Simulation summary

r2SCAN ΔSCF on HSE06 geometries gives a Ga atom (bonded to 4 O at 1.80 to 1.94 Å; 3.7 Å from the defect's centre; 1.1 Å into the amorphous In3GaZn2O8 from the interface) at an O vacancy with added 2 H (charge +4; 0.3 Å into the amorphous In3GaZn2O8 from the interface) in a stack of amorphous HfO2 on amorphous In3GaZn2O8 (remark: atoms' shifts narrowly missed their lab check; one small model of the interface; includes a wider rearrangement of the stack; the passivant doesn't stay bonded at the defect) a Ga 2p core-level shift relative to the same atom in the defect-free structure of 0.84 eV.

G0W0 from r2SCAN + r2SCAN relaxation energies predicts that a Se dopant on a F site in α-calcium difluoride (remark: the host's gap may be too narrow; not converged with the cell's size; not checked against measurements) has an E(0/+1) - E_VBM of 5.43 eV and an E(-1/0) - E_VBM of 6.65 eV.

r2SCAN molecular dynamics predicts that the recoil ejection of Si(OH)2 from the surface of amorphous SiO2 with 2.1 OSiMe3 and 2.1 OH per nm² (kick along the outward normal to the group Si(OH)2 as a whole, which has 2 Si-O bonds to the surface and whose Si lies 4.83 Å below the highest atom, 1.45 nm² cell at 0 K, one trajectory after a recoil of 17.43 eV, the departing fragment being the kicked atoms with any ligands that hung on them, less any that have broken away) (remark: may be off, as the trajectory didn't conserve energy well; a learned potential made the glass) has a normal kinetic energy of the departing fragment at 340.7 fs of 0.21 eV, a normal kinetic energy of the departing fragment at 395.72 fs of 0.17 eV, a normal kinetic energy of the departing fragment at 454.26 fs of 0.44 eV and a normal kinetic energy of the departing fragment at 501.87 fs of 0.20 eV.

LAK on r2SCAN geometries predicts that Al-doped MgZnO2 (Pmc2₁), 12.5% Al_Zn, 2.6×10²¹ cm⁻³ (atomically ordered alloy, neutral dopants on a regular lattice, r2SCAN cell of the dopant-free crystal, SOC off) (remark: not checked against measurements) has a Fermi level position with respect to the conduction band edge (EF − Ec) of 1.531 eV.

HSE06 on r2SCAN geometries predicts that a Zn atom (bonded to 5 O; 3.59 Å from the defect) at interstitial H (charge -1; as H on metal; nearest metals In at 1.9 Å, In at 2.0 Å, In at 2.9 Å, Zn at 3.1 Å and Zn at 3.4 Å) in amorphous indium zinc oxide with an atomic In:Zn ratio of 5:1 (remark: such values missed their lab check; a learned potential made the glass; usually not the lowest form at this charge) has a ⁶⁷Zn NQCC (C_Q) of 11.7 MHz.

HSE06 on r2SCAN geometries predicts that a Ga atom (bonded to 5 O; 3.53 Å from the defect) at interstitial H (charge +1; as a hydroxyl; nearest metals Ga at 2.4 Å, Zn at 2.5 Å, In at 2.6 Å, In at 2.8 Å and Zn at 3.4 Å) in amorphous phase of In-Ga-Zn-O with 1:4:1 cation stoichiometry (remark: such values missed their lab check; a learned potential made the glass) has a C_Q(⁷¹Ga) of 8.9 MHz.

DFT-HSE06 gives N replacing O, plus added H, near the interface of an amorphous Al2O3 layer on amorphous InGaZn4O7 (in the amorphous InGaZn4O7, 6.4 Å away from interface 1) (remark: one site in one model; this method missed its lab check) an isotropic HFCC (14N) of the atom with the largest spin population, charge state +5 of 40.0 MHz.

r2SCAN on HSE06 geometries gives a pair made of a Ga dopant on a Zr site and a C dopant on an O site in monoclinic zirconium oxide (space group P2_1/c) (charge +2, spin 1/2, on the O site with 3 Zr at a mean 2.09 Å, about C1 symmetry, nucleus: O with 1 C at 1.34 Å and 2 Zr at 2.10 to 2.40 Å, 1.34 Å from the atom with the most spin) (remark: in a test radical the isotropic part was over 25% off the all-electron value) a ¹⁷O A_iso of -20.5 MHz and a ¹⁷O anisotropic hfi parameter (A∥ − a)/2 of -18.5 MHz.

DFT-r2SCAN predicts that Ru diffusing interstitially in alpha-beryllia (path: the lowest for long-range travel within one plane, charge +1) (remark: a rival form or path lies close; the supercell may bias an open shell's anisotropy; not checked against measurements) has a rate of change of the diffusion barrier with equibiaxial tensile strain in the (001) plane of -96 meV/%, a min. dE_m/dε over orientations (uniaxial stress ∥ [100], tensile ε > 0) of -116 meV/% and a max. dE_m/dε over orientations (uniaxial stress ∥ [100], tensile ε > 0) of 11 meV/%.

rev-vdW-DF2 predicts that IrO(hfac)* → Ir(hfac)* + O* on Ir(100) (hfac: hexafluoroacetylacetonate) (remark: this method puts whole depositions too far uphill) has a reaction energy relative to isolated adsorbed species, without coadsorbate interactions of -0.04 eV.

HSE06-D3(BJ)//r2SCAN+rVV10 gives the reaction O-H* + O-InMe2* → (O)2InMe* + CH4 (later ligand exchange; following O-H* + InMe3 → O-InMe2* + CH4; the grafted In is bonded to one O and one OH of the surface) on hydroxylated monoclinic HfO2(-111), with 2.3 terminal OH and 2.3 bridging OH per nm² (lateral cell size 1.31 nm²) a theoretical energy gap of the unreacted thin slab including surface states of 5.43 eV, a highest occupied level of the slab relative to the vacuum level before the reaction of -7.00 eV, a position of the initial slab's lowest empty electronic state relative to E_vac of -1.57 eV, a theoretical HOMO–LUMO gap of the thin slab at the TS (including surface states) of 4.98 eV, a theoretical band gap of the thin slab after the reaction step (surface states included, any gas-phase product removed) of 5.27 eV and a post-reaction HOMO level of the slab relative to E_vac (any gaseous by-product removed) of -6.90 eV.

LDA on rescaled PBEsol geometries gives the loosely packed step along the [11-2] direction on the (111) facet of cobalt disilicide (CoSi2) (fluorite structure, unreconstructed, full Si-Co-Si trilayer termination, single-layer step on vicinal (597), terrace width 13.2 Å, most stable edge in PBEsol at midpoint chemical potentials, lowest-coordinated edge atom 5-fold Si, 1 excess Si per period relative to bulk and terraces) (remark: the same calculation in r2SCAN+rVV10 missed its lab check) a step formation energy per period at chemical potentials midway between the elemental limits of 1409 meV, a formation energy per unit length of step edge (chemical potentials centered between the pure-element bounds) of 217.5 meV/Å, a step formation energy per period in the Co-rich limit (μ_Co of pure Co) of 1870 meV and a step formation energy per period in the Si-rich limit (μ_Si of pure Si) of 947 meV.

LDA on r2SCAN+rVV10 geometries predicts that the TiN/o-ZrO2/TiN stack in short circuit ((001)-oriented Pca2_1 film, Ti-terminated (111) electrodes) (8 cation planes thick, rock-salt TiN strained to fit the film, abrupt single-domain model, polarization counted from cubic fluorite, with 1/2 O removed and 1/2 N added for each outermost cation at its top interface, polarized away from the top interface) (remark: not checked against measurements; a band edge is near the Fermi level in r2SCAN+rVV10, so carriers may spill into the film; electrons in the film probably pin an interface's barrier; a band edge is near the Fermi level in r2SCAN+rVV10, so carriers may spill into the film in the reference capacitor; electrons in the film probably pin an interface's barrier in the reference capacitor) has a change in conduction band offset at the top electrode relative to the stoichiometric interface of 0.11 eV.

r2SCAN+rVV10 gives the reaction Si-H* + BEt3 → Si-BEt2* + C2H6 (ligand exchange on a hydrogen-ended surface) on Si(100)-(2×1) with a monolayer of hydrogen (one H on every dimerized Si) (lateral cell size 1.18 nm²) a vibrational zero-point contribution to the energy barrier from the adsorbed state of 0.03 eV, a zero-point correction to ETS − E(separated reactants) of 0.03 eV, a change in zero-point energy upon adsorption, before any reaction of 0.00 eV and a vibrational zero-point energy of the separated products relative to the separated reactants of 0.05 eV.

RPBE//rev-vdW-DF2 gives TaBr5 adsorbed on Si-terminated TaSi2(10-12) precovered with 11.8 Si per nm² (1.53 nm² cell) (remark: the same calculation in rev-vdW-DF2 missed its lab check on clean surfaces) an adsorption energy ΔE_ads (exothermic negative) of -0.04 eV.

r2SCAN on HSE06 geometries gives As on Ga's site next to interstitial H in zinc-blende GaAs (space group F-43m) (charge 0, spin 1/2, about C3v symmetry, nucleus: As with 1 H at 1.56 Å and 3 As at 2.52 Å, part of the defect, 2.52 Å from the atom with the most spin) (remark: this charge is never the stable one; the isotropic part lacks core polarization; in a test radical the isotropic part was over 25% off the all-electron value) an isotropic part of the ⁷⁵As hyperfine interaction of 2522 MHz and a ⁷⁵As anisotropic hyperfine constant b (A∥ = a + 2b) of 29.3 MHz.

DD-RSH-CAM gives a Ce dopant on a W site in tungstic oxide (WO3) (space group P2_1/c) (remark: less sure for a partly filled d or f shell; not checked against measurements) an E(-2/0) - E_VBM of 2.03 eV and an E_CBM - E(-2/0) of 1.83 eV.

RPBE predicts that a Si dangling bond (backed by three Si, a centre of the Pb family) near the interface of SiO2 on Si0.75Ge0.25(110) coherently strained to Si (0.9 Å into the Si0.75Ge0.25 from interface 1, total charge 0, reaction: Si-H → bare Si + H in a nearby bond) (remark: one path at one site in one model; the same calculation in HSE06 missed its lab check) has a ΔE‡ (forward) of 2.41 eV, a reverse activation energy of 0.69 eV and a reaction energy, ΔE of 1.73 eV.

LAK with a full core hole on r2SCAN geometries predicts that an O atom (neighbours Ga at 1.96 Å (which has 4 O), Ga at 1.97 Å (4 O), In at 2.18 Å (5 O), In at 2.38 Å (6 O); 2.25 Å from the defect) at an O vacancy (charge +2; the missing O was bonded to 1 In and 2 Ga; nearest metals Ga at 2.1 Å, In at 2.3 Å, Ga at 3.1 Å, Ga at 3.5 Å and In at 3.6 Å) in amorphous In-Ga oxide (In:Ga = 1:5) (1 eV broadening, energy scale calibrated to ZnO's measured peak) (remark: not checked against measurements; a learned potential made the glass) has an O K-edge σ_abs at peak 1 of 4 of 1.92 Mb, an O K-edge XAS peak cross-section (peak 2 of 4) of 0.66 Mb, a σ_peak (O K-edge XAS, peak 3 of 4) of 0.52 Mb and an O K-edge NEXAFS peak height (absolute cross section, 4th of 4 peaks) of 0.43 Mb.

rev-vdW-DF2 predicts that the decomposition of chemisorbed or physisorbed CH2OH to surface-bound HCHO and H on Al/Ru-terminated RuAl(110) (remark: this method missed its lab check) has an activation energy from the adsorbed reactant of 0.69 eV.

r2SCAN ΔSCF on r2SCAN+rVV10 geometries predicts that a C atom (bonded to H, 2 C and Co; one of 5 alike) of intact adsorbed CoCp(CO)2 on bare MgO(100) (coverage 0.71 per nm²) (remark: not checked against measurements) has an initial-state part of the C 1s shift (relative to C bonded to H, 2 C and Co in gaseous CoCp(CO)2) of 0.47 eV.

DFT-r2SCAN predicts that interstitial Cl in amorphous In-Zn-O with an In/Zn atomic ratio of 1/3 (charge -1, as a chloride ion, with Cl bonded to Zn at 2.43 Å, Zn at 2.71 Å, Zn at 2.72 Å, In at 2.79 Å) (remark: a learned potential made the glass) has a largest harmonic vibrational wavenumber with only the defect atoms free to move of 247 1/cm and a Bader charge on that Cl atom of -0.70 e.

HSE06//r2SCAN+rVV10 gives the removal of one surface atom as CI4(g) on 4H-SiC(0001):H (1 ML H on the top Si layer) after substitution of 9.2 H nm⁻² by I (A = 0.98 nm² per surface cell) (remark: not checked against measurements; a rebuilt layer, which a real surface needn't reach; an upper bound; on the hexagonally stacked one of this polytype's two terraces) an energy required for removal at the least strongly held site found, any ligands being taken from the surface of 5.89 eV.

DFT-PBEsol predicts that a single O adatom on Rh(110) (remark: not checked against measurements) has an E_ads (vs. isolated atom, negative = bound) of -5.736 eV.

RPBE//rev-vdW-DF2 gives the reaction SiH3N(CH3)2* → SiH2N(CH3)2* + H* on Si-terminated IrSi(011) (axes b < a < c) precovered with 3.8 N(CH3)2 per nm² (1.57 nm² cell) (remark: the layer rearranges into a higher form than its reference, and a lower one may exist; any barrier to entering the layer is left out) a transition-state energy referenced to the vapour-phase reactant of 2.01 eV.

DFT (LDA) predicts that a Janus MoSSe homobilayer with atomic sequence S-Mo-Se-Se-Mo-S and stacking sequence AbA BcB from bottom to top (ε_biaxial = +4%, registry given bottom first, anions in caps) (remark: not checked against measurements) has a VBM relative to the vacuum level above of -5.795 eV and a CBM vs. vacuum (top surface) of -5.153 eV.

r2SCAN on HSE06 geometries predicts that a Ru dopant on a Ga site in wurtzite gallium(III) nitride (charge 0, spin 1/2, about Cs symmetry, nucleus: Ru with 4 N at 2.00 to 2.04 Å, part of the defect and with the most spin) (remark: not checked against measurements) has a ¹⁰¹Ru quadrupole coupling constant CQ of -159 MHz.

detailed balance with unit sticking on RPBE//rev-vdW-DF2 gives chd adsorbed on Si/Ti-terminated Ti5Si3(0001) (chd: 1,3-cyclohexadiene) (remark: the same calculation in rev-vdW-DF2 missed its lab check on binding energies; the program warned about an electronic state) a log₁₀ of the desorption rate coefficient in s⁻¹ at 200 °C of 9.3, a log₁₀ of the desorption rate coefficient in s⁻¹ at 300 °C of 10.9 and a log₁₀ of the desorption rate coefficient in s⁻¹ at 400 °C of 12.0.

transition-state theory on rev-vdW-DF2//r2SCAN+rVV10 gives the reaction N-H* + N-Ti(NH2)3* → (N)2Ti(NH2)2* + NH3 (condensation; following N-H* + TiCl4 → N-TiCl3* + HCl and then N-TiCl3* + NH3 → N-TiCl2(NH2)* + HCl and then N-TiCl2(NH2)* + NH3 → N-TiCl(NH2)2* + HCl and then N-TiCl(NH2)2* + NH3 → N-Ti(NH2)3* + HCl; the grafted Ti is bonded to one NH and one NH2 of the surface) on AlN(10-10), with one NH2 on each top Al and one H on each top N (0.93 nm² cell) (remark: not checked against measurements; the products lie above the transition state) a decadic logarithm of the unimolecular rate constant in s⁻¹ for barrier crossing at 100 °C of 7.5, a decadic logarithm of the unimolecular rate constant in s⁻¹ for barrier crossing at 200 °C of 8.4, a decadic logarithm of the unimolecular rate constant in s⁻¹ for barrier crossing at 300 °C of 9.0 and a decadic logarithm of the unimolecular rate constant in s⁻¹ for barrier crossing at 400 °C of 9.4.

ωB97M-V/C-PCM//B3LYP-D4 gives aqueous germanium–hydrogen bond oxidation in the GeH2(SiH3)–H cluster model of SiGe with H2SO5 as the oxidant (3 additional explicit water molecules, 1 M preassociated etchant, single-step oxidation) (remark: this method missed its lab check; B3LYP-D4 and ωB97M-V disagree, so the saddle may be misplaced; probably too high, as this functional overestimates saddles with a long O-O bond; ωB97M-V's barriers for Ge and SiGe are far above those from measured etch rates) a Gibbs free energy barrier at 25 °C (largest rise from the reactants or any preceding minimum) of 148.6 kJ/mol and a log10 of the reaction rate per bond in 1/s from the Eyring equation at 25 °C with the preassociated etchant complex at 1 M of -13.2.

HISS predicts that a Ga vacancy decorated with 3 H atoms near the Al2O3/GaN(0001) interface (in the GaN, 0.8 Å away from interface 1 with Al2O3, gallium face (0001)) (remark: one site in one model; the defect moves or rebonds away from this site; includes a wider rearrangement of the stack; an unsure charge correction; not checked against measurements) has a total energy gain from adding 3 free H atoms, charge state +4 throughout of 11.51 eV and a binding energy w.r.t. 3 gas-phase H atoms (positive when bound), mid-gap Fermi level of GaN of 13.92 eV.

transition-state theory with Eckart tunneling on PBE0-D3(BJ)//ωB97X-D3(BJ) gives the gas-phase reaction HfCp2Cl2 + cyclo[CH2SiH2CH2SiH2] → Hf(CH2SiH2CH2SiH2Cl)Cp2Cl (second reactant: a molecular model of a carbosilane ring of two Si; surface modeled: a low-k organosilicate) (remark: not checked against measurements; another of the model's groups binds in the highest saddle, which may lie too low) a log10 of the high-pressure-limit rate constant (cm³ molecule⁻¹ s⁻¹) at 100 °C of -33.6, a log10 of the high-pressure-limit rate constant (cm³ molecule⁻¹ s⁻¹) at 200 °C of -29.9, a log10 of the high-pressure-limit rate constant (cm³ molecule⁻¹ s⁻¹) at 300 °C of -27.5 and a log10 of the high-pressure-limit rate constant (cm³ molecule⁻¹ s⁻¹) at 400 °C of -25.8.